Simulation summary

Crystal; Symmetry; System; Method; Remark; Result
Sr₂GeSe₂S₂ (100); Ama2, #40; terminated by a half-occupied layer of Sr over Se, from the bulk band edges; HSE06; -; electron affinity 2.14 eV
La₃BiSe₆ (110); Cmc2₁, #36; terminated by Se over La; r2SCAN+rVV10; -; surface relaxation Δz of the outer Se atoms (relative to the slab center, outward positive) 0.11 Å
rutile SnO₂; -; migration of the Y_Sn–V_Sn pair, charge state -5; RPA+ on HSE06's orbitals; "r2SCAN's barrier changed by -0.40 eV from the smaller supercell to the larger, so it may not be converged in the cell's size; The guest and the vacancy have formal charges of one sign, so they may repel, and be kept together only by the definition; r2SCAN's value in the smaller cell, where this and the later corrections are taken, differs from the larger cell's by 0.40 eV; this method missed its lab check"; migration energy for three-dimensional diffusion 2.50 eV
GdNi₄B (101̄1); P6/mmm, #191; terminated by Ni over Ni and 2 Ni; r2SCAN; -; work function Φ 4.49 eV
Sc₆Ir₇Al₁₆ (100); Fm3̄m, #225; terminated by a half-occupied layer of Al over Sc₄Ir₃; r2SCAN; -; work function Φ 4.04 eV
SrCa₂Se₃; P3̄m1, #164; vacancy on the Ca sublattice (VCa); r2SCAN+rVV10 with HSE06 band edges; -; "unpaired electron count at charge -1 1; unpaired electron count at charge -2 0.00"
ZrAuZnSn (001); Pmmm, #47; terminated by ZrSn over AuZn and, on the other side, terminated by AuZn over ZrSn; r2SCAN; -; "surface energy averaged over both terminations 1.17 J/m²; mean surface stress (fxx + fyy)/2 (tension positive) 2.0 N/m"
Sr₂VN₃; C2/c, #15; vacancy on the N sublattice (v_N), site 8f at 0.22 0.34 0.37; DD-RSH-CAM; -; "trap level Et − Ev (3+/2+) 1.00 eV; trap depth Ec − Et (3+/2+) 2.06 eV; trap level Et − Ev (2+/+) 1.17 eV; trap depth Ec − Et (2+/+) 1.89 eV"
BPS₄; I222, #23; As substituting for S (AsS); r2SCAN+rVV10 with HSE06 band edges; -; "trap level Et − Ev (+/0) 0.78 eV; trap depth Ec − Et (+/0) 2.31 eV; trap level Et − Ev (0/−) 2.14 eV; trap depth Ec − Et (0/−) 0.95 eV"
cubic perovskite SrSiO₃; -; Eu substituting for Sr (EuSr); r2SCAN with HSE06 band edges; -; "trap level Et − Ev (+/0) 3.31 eV; trap depth Ec − Et (+/0) 1.41 eV"
La₃Y₄S₈ (110); C2/m, #12; terminated by a half-occupied layer of La₂Y over 4 S; r2SCAN; -; work function Φ 2.57 eV
Pr₂(HPO₃)₃·H₂O; P2₁/c, #14; O interstitial (Oᵢ); r2SCAN with HSE06 band edges; 4f levels left out; "trap level Et − Ev (+/0) 1.11 eV; trap depth Ec − Et (+/0) 6.32 eV; trap level Et − Ev (0/−) 3.06 eV; trap depth Ec − Et (0/−) 4.36 eV; trap level Et − Ev (−/2−) 4.05 eV; trap depth Ec − Et (−/2−) 3.37 eV"